Calculated properties

With a mean-field microkinetic model on rev-vdW-DF2 (worse than guessing on published processes), we obtain for thermal ALD of Cu on Cu(111) from Cu(hfac)2, then (CH3)2NNH2 (doses: 10 Pa for 2 s then 100 Pa for 10 s, with 5 s purges, hfac: hexafluoroacetylacetonate) (remark: this model missed its lab check; the precursor already loosens a ligand as it lands; the model has no sink for the precursor's carbon, so any that stays limits growth; no growth of Cu, with solid C favoured; that may be false, as this functional puts deposition too far uphill) a net Cu growth per cycle (300 °C) of 0.012 atoms/nm² and a net Cu growth per cycle (400 °C) of 0.00 atoms/nm².